Calculated properties

Calculations on a 5-layer stack of WS2 in AbA CaC AbA BaB AbA stacking (stacking listed bottom to top, anions in uppercase) with HSE06 on r²SCAN+rVV10 geometries (remark: not checked against measurements) yield a mean electrostatic potential at layer 2's atoms minus layer 1's (from the bottom) of 54.5 mV, a mean electrostatic potential at layer 3's atoms minus layer 2's (from the bottom) of -49.4 mV, a mean electrostatic potential at layer 4's atoms minus layer 3's (from the bottom) of -0.7 mV and a mean electrostatic potential at layer 5's atoms minus layer 4's (from the bottom) of -6.2 mV.

With r²SCAN+rVV10, we obtain for a 5-layer stack of WSe2 in AbA CaC AbA BaB AbA stacking (stacking listed bottom to top, anions in uppercase) (remark: not checked against measurements) a mean electrostatic potential at layer 2's atoms minus layer 1's (from the bottom) of 53.5 mV, an electron transfer upward from layer 1 to layer 2 of -1.51 ×10¹² cm⁻², a mean electrostatic potential at layer 3's atoms minus layer 2's (from the bottom) of -47.0 mV, an electron transfer upward from layer 2 to layer 3 of 1.46 ×10¹² cm⁻², a mean electrostatic potential at layer 4's atoms minus layer 3's (from the bottom) of -1.0 mV and an electron transfer upward from layer 3 to layer 4 of -0.02 ×10¹² cm⁻².

With LDA, we obtain for a 5-layer stack of BN in Ab Ca Ac Ca Ac stacking (sites lettered from the bottom, anions in capitals) (remark: not checked against measurements) a mean electrostatic potential at layer 2's atoms minus layer 1's (from the bottom) of -128.7 mV, a mean electrostatic potential at layer 3's atoms minus layer 2's (from the bottom) of -2.4 mV, a mean electrostatic potential at layer 4's atoms minus layer 3's (from the bottom) of -0.2 mV and a mean electrostatic potential at layer 5's atoms minus layer 4's (from the bottom) of -17.1 mV.

Calculations on a 5-layer-thick MoS₂ film stacked AbA-BcB-AbA-BaB-AbA (stacking listed bottom to top, anions in uppercase) with LDA (remark: not checked against measurements) yield a mean electrostatic potential at layer 2's atoms minus layer 1's (from the bottom) of -65.9 mV, a mean electrostatic potential at layer 3's atoms minus layer 2's (from the bottom) of 78.1 mV, a mean electrostatic potential at layer 4's atoms minus layer 3's (from the bottom) of -0.6 mV and a mean electrostatic potential at layer 5's atoms minus layer 4's (from the bottom) of -12.9 mV.